Formula  Symmetry  Case  Functional  Remark  Result  measured
TiWCo6  P4/mmm, tetragonal  (001) plane strained biaxially by +2.25%  GGA-PBE  -  volume per atom 11.7 Å^3/atom  -
cubic CdS  F-43m, cubic  -  GW (G0W0 from PBE)  -  computed E_gap 2.11 eV  band gap 2.5 eV (cubic, direct)
GaAlPSb  P3m1  -  HSE06@PBE  -  computed smallest direct gap 0.949 eV  -
WMo3S8  Imm2  -  PBE+D3(BJ)  doubtful  effective mass of electrons 0.58 mₑ  -
MoSeTe  P63mc, hexagonal  -  PBE+D3(BJ)  -  formation energy from the elements -0.45 eV/atom  -
CoCu4  R-3m, rhombohedral  -  GGA-PBEsol  -  volume per atom 11.1 Å^3/atom  -
NiSBr  -  sheet  PW91  -  density of states within about 0.2 eV of the Fermi energy 0.630 states/eV per atom  -
Pt4Zn3Ga3  P2/m, monoclinic  (001) plane strained biaxially by +1.6%  GGA-PBE  -  longest Pt–neighbour distance in the first coordination sphere 3.061 angstrom; strain component in the direction normal to (001) -1.814 %  -
NbW  R-3m, rhombohedral  -  GGA-PBEsol  -  volume per atom 17.0 Å^3/atom  -
Pt3Zn3As2  Pmm2, orthorhombic  -  MACE-MPA-0 (machine-learned potential)  -  volume per atom 16.0 Å^3/atom  -
Cs4Rb2Mn2O5  C2/m  -  r²SCAN  -  maximum local spin moment 4.250 Bohr magnetons  -
SrPd2PAs  P4mm, tetragonal  -  GGA-PBEsol  -  formation energy from the elements -0.81 eV/atom  -
SnSiGe2O8  C2/m  C2/m order with 33% unlike pairs  MACE-MPA-0 (machine-learned potential)  -  aggregate shear-wave velocity VS 4.615 km/s; Debye characteristic temperature from elastic data 708.0 K  -
Mn3CuN  P-4m2, tetragonal  -  GGA-PBE  -  crystallographic density Dx 7.072 g cm⁻³; ⟨dNN⟩ 2.061 angstrom; lattice parameter a 3.877 angstrom; unit-cell parameter c 7.571 angstrom; mean Cu-site bond distance (CN = 12) 2.721 angstrom  -
CrMnSTe  P3m1, trigonal  -  GGA-PBEsol  -  computed E_gap 0.00 eV  -
MoReS3Se  Pm, monoclinic  (001) plane strained biaxially by +1%  PBE+D3(BJ)  -  longest S–neighbour distance in the first coordination sphere 2.457 angstrom; strain component in the direction normal to (001) -0.561 %  -